DFT results

Q: What does ωB97M-V//r2SCAN+rVV10 give for the reaction Ge-O-H* + HfCl4 → Ge-O-HfCl3* + HCl (next cycle's ligand exchange; following O-H* + GeCl4 → O-GeCl3* + HCl and then O-GeCl3* + H2O → O-GeCl2(OH)* + HCl and then O-GeCl2(OH)* + H2O → O-GeCl(OH)2* + HCl and then O-GeCl(OH)2* + H2O → O-Ge(OH)3* + HCl; the grafted Ge is bonded to one O of the surface) on silanol-terminated SiO₂(101) in the α-cristobalite structure, αOH = 4.9 OH/nm² (single silanols only) (1.63 nm² supercell) (remark: r2SCAN+rVV10 missed its lab check on barriers)?
A: The energy barrier measured from the adsorbed state is 1.00 eV, the ΔETS with reactants at infinite separation as reference is -0.61 eV, the barrier for the back reaction of the adsorbed products is 0.26 eV and the overall barrier height, largest energy difference between any state and a later, higher one, counting desorption is 1.19 eV.

Q: What does HSE06-D3(BJ)//r2SCAN+rVV10 with a ωB97M-V cluster correction give for the etch step (*Si)2Si(OH)2 + H2O(g) → (*Si)Si(OH)3 + *SiH (H2O breaking the Si-Si back bond; once the site has reacted with 1 H2O) on Si0.5Ge0.5(100)-(2×1), with one H on each dimer atom (at the Si that starts bonded to O at 1.64, O at 1.65, Si at 2.36 and Si at 2.36 Å, whose 2.36 Å bond breaks, 1.22 nm² cell) (remark: r2SCAN+rVV10 missed its lab check on barriers; one random arrangement of the alloy)?
A: The activation energy Ea with respect to the adsorbed reactant state is 1.32 eV, the saddle-point energy relative to the separated-reactant asymptote is 0.82 eV and the reverse activation barrier is 1.81 eV.